Crystal	Symmetry	System	Method	Remark	Result
orthorhombic yttrium tritelluride	No. 63	-	DFT-PBEsol	-	ρ$_{ph}$(300 K) along the most conductive axis 11.49 μΩ cm; electrical resistivity anisotropy ratio (max/min) 97.88; phonon contribution to the electrical resistivity at 77 K (Ziman formula) 3.33 μΩ cm; temperature coefficient of the phonon-limited resistivity at 300 K 0.348 % per K; electron momentum relaxation time at 300 K (Drude model) 8.2 fs; ħω_p (PBEsol) 5.87 eV
tetragonal AlGa$_3$Ti$_2$	No. 119	-	DFT-r2SCAN	-	shear modulus μ 80 GPa; Young's modulus of elasticity 195 GPa
Mg4Pt2GaGe	P-6m2	-	DFT-r2SCAN	-	width of the photon-energy range with indefinite permittivity 0.31 eV; C* value in CIELAB colour space 6; lightness in CIE L*a*b* colour space 78; redness (a*) 2; b* (yellowness/blueness) 5; lowest of the three principal plasma energies 1.10 eV
Ti6ON2	P42/mnm	spin-orbit: if heavy	DFT-r2SCAN	-	r2SCAN resistivity of a square wire of width 8 nm at 300 K, including any spin-orbit correction 25.0 μΩ cm
orthorhombic Nb$_3$B$_4$(015)	No. 71	-	DFT-r2SCAN	-	surface energy γ 2.93 J/m2
orthorhombic Ti$_3$HfN$_4$(201)	No. 65	-	DFT-r2SCAN	-	surface energy γ 1.50 J/m2
orthorhombic Nb$_8$LaO$_{14}$	No. 55	-	DFT-r2SCAN	-	net magnetization 0.00 Bohr magnetons per atom
cubic Zn$_2$Ge$_3$O$_8$	No. 212	-	DFT-HSE06	-	theoretical E$_g$ 4.60 eV
cubic RhBiTe	No. 198	-	DFT-HSE06	-	theoretical E$_g$ 0.38 eV
tetragonal Al$_2$Fe$_5$Si	No. 139	-	DFT-r2SCAN	-	bulk elastic modulus 140 GPa
hexagonal GaCaGe	No. 194	-	DFT-PBEsol	-	crystal density 4.70 g/cc; E$_{compound}$ − E$_{competing}$ phases -30 meV/atom; DOS at E$_F$ 0.23 per eV per atom
tetragonal AlKTe$_2$(100)	No. 140	-	DFT-r2SCAN	-	surface energy γ 0.20 J/m2
rhombohedral GeSiO$_3$	No. 148	-	derived from AMSET without the carriers' screening of phonons (r²SCAN's bands fitted to HSE06's, with spin-orbit coupling), and from the phonons' Boltzmann equation (r²SCAN+rVV10)	-	dimensionless figure of merit at 900 K, optimized over hole concentration, with the phonon thermal conductivity scaled from 300 K 0.0125
hexagonal Zn$_2$Ni$_3$Ca	No. 191	-	r²SCAN+rVV10	-	shear modulus μ 61 GPa; Young's modulus of elasticity 157 GPa
K2NiF4-type RuBa$_2$O$_4$	-	-	Meep, on r²SCAN	-	polarization extinction ratio (PER) of the wire grid at 193 nm 36.6 dB; WGP transmittance at 193 nm 28 %
CaTh3P4	Cmmm	-	r²SCAN+rVV10	-	net magnetization 0.00 Bohr magnetons per atom
hexagonal W$_8$Sn$_5$O$_{22}$	No. 176	-	MPB, on r²SCAN with the gap of HSE06	-	short-wavelength limit of anomalous group-velocity dispersion in a waveguide 801 nm
triclinic Na$_2$H$_4$Te$_2$O$_7$	No. 2	-	the Bethe-Salpeter equation for an X-ray absorption spectrum (on r²SCAN's bands)	at one of O's 7 sites	X-ray absorption cross section at the first maximum of the oxygen K edge from the Bethe–Salpeter equation 2.25 Mb
cubic Ra$_2$Ge	No. 225	-	Boltzmann equation in r²SCAN	without scattering by electrons; metallic, and in good metals electrons carry most of the heat; the lattice part leaves out scattering by electrons, so may be too high	ratio of maximum to minimum directional lattice thermal conductivity at 300 K from the Boltzmann transport equation with the r2SCAN functional 1.00; lowest principal lattice thermal conductivity at 300 K from the phonon Boltzmann equation with r2SCAN force constants 2.21 W m-1 K-1; lattice thermal conductivity (κ$_{xx}$ + κ$_{yy}$ + κ$_{zz}$)/3 at 300 K (r2SCAN, BTE) 2.21 W m-1 K-1
cubic AlFeRh$_2$(110)	No. 225	-	DFT-r2SCAN	-	work function Φ 4.73 eV
trigonal Sc$_4$AsTe$_3$	No. 164	spin-orbit: if heavy	the Boltzmann equation for a metal (on r²SCAN's electron-phonon coupling, with PBEsol's spin-orbit correction)	-	ρ$_{ph}$(300 K) from r2SCAN with any SOC correction 42.85 μΩ cm; phonon-limited resistivity at 300 K along the most conductive direction (r2SCAN, with any spin-orbit correction) 33.44 μΩ cm; ρ$_{max}$/ρ$_{min}$ over directions (r2SCAN, SOC-corrected where applicable) 2.93; electron λ$_{mfp}$ (300 K, r2SCAN, any SOC correction applied) 6.1 nm; electron momentum relaxation time at 300 K (Drude model) 15.4 fs; r2SCAN resistivity of a square wire of width 8 nm at 300 K, including any spin-orbit correction 49.9 μΩ cm
monoclinic NbLa$_2$KO$_6$(11-2)	No. 14	-	DFT-r2SCAN	-	surface energy γ 0.78 J/m2
Mg3TaIr4	P4/mmm	-	DFT-r2SCAN	-	bulk elastic modulus 193 GPa
perovskite BiSrO$_3$	-	-	DFT-r2SCAN	-	r2SCAN high-frequency relative permittivity 6.99